formula, space group, method, remark, E − E(P-62m ordering) [meV atom⁻¹]
niobium molybdenum carbide (NbMoC₂), "P-6m2, no. 187", OFR2, doubtful: it includes the strain energy of another functional's geometry, -10.28